orthorhombic HgZn2S3 (Fdd2, No. 43) by DFT (PBEsol) -> lowest optical phonon frequency at Γ (imaginary shown as negative) 33.39 cm-1
Ga3TeSeS, Al_Ga center (next to 1 Ga and 3 Se) in a sheet, 1 of 18 replaced by DFT (PBEsol) (remark: doubtful) -> E_vac − E_CBM 3.77 eV
tetragonal Ta5VSn2 (P-4m2, No. 115) by DFT-LDA -> density of states within about 0.4 eV of the Fermi energy 1.112 states/eV per atom
rhombohedral Sc3C2 (R-3c, No. 167), Lu_Sc center, 1 of 18 replaced by optB88-vdW (remark: doubtful: it includes the strain energy of another functional's geometry) -> substitutional energy 0.31 eV